Calculated properties

compound	space group	system	functional	remark	result
monoclinic zirconium oxide	P2_1/c, no. 14	Si–Si complex (Si_Zr–Si_Zr), charge -1, spin 1/2, about C1 symmetry, nucleus: Zr with 7 O at 2.02 to 2.29 Å, 3.26 Å from the atom with the most spin	hybrid DFT (HSE06)	not checked against measurements; this charge is never the stable one	quadrupole coupling eQVzz/h of ⁹¹Zr 23.5 MHz; field-gradient asymmetry η 0.81
HZO (HfZrO4)	Pc, no. 7	F–La complex (F_O–La_Zr), polar orthorhombic phase, Hf and Zr in alternate (001) planes, charge +1, spin 1/2, on the O site with 2 Hf and 1 Zr at a mean 2.11 Å, about C1 symmetry, nucleus: Zr with 7 O at 2.02 to 2.29 Å, 2.12 Å from the atom with the most spin	r²SCAN on HSE06 geometries	a lower, rearranged state exists	quadrupole coupling eQVzz/h of ⁹¹Zr 41.3 MHz; net spin on the atom (in its Voronoi cell) -0.012 electrons